Q: What does TM give for Cd5S2Se3 [C2] (remark: doubtful: it includes the strain energy of another functional's geometry)?
A: The formation energy is -0.55 eV per atom.